DFT (PBEsol) run on MgScIr2Ga2, thin (11-20)-oriented layer, about 9 Å thick, with Ge for the outermost Ga (remark: doubtful) finished: work function φ = 4.40 eV
r2SCAN+D3(BJ) run on monoclinic ordered In0.2Ga0.8As [No. 8], (010) face, 6.1 Å film finished: ionization energy = 5.24 eV